Formula & System & Functional & Force pulling the TiO back (at 109.96 fs) [eV/Å] & Force pulling the TiO back (at 139.62 fs) [eV/Å] \\
\hline
initially bare TiN(100), then modified (N replaced by O: 1.4 per nm²) & recoil ejection of TiO from the surface, kick along the outward normal to the group TiO as a whole with ligands that it shared with its neighbours, which has 4 Ti-N and 4 O-Ti bonds to the surface and whose Ti lies 0.20 Å below the highest atom, 0.71 nm² cell at 0 K, one trajectory after a recoil of 11.17 eV & r2SCAN molecular dynamics & 0.69 & 0.26 \\